Simulation summary

With r2SCAN, we obtain for a Pt interstitial (Pt_{i}) in 4H-SiC (total magnetic moment 1 μB for q = +1 and 0 μB for q = 0) (remark: such energies were too low in their lab check) a vertical photoluminescence energy for electron capture at charge +1 of 1.33 eV, a vertical electron photoionization energy of the defect in charge state 0 of 2.26 eV, a vertical optical emission energy, defect to valence band, charge 0 before capture of 0.35 eV and a vertical photoionization energy for hole emission from charge state +1 of 1.28 eV.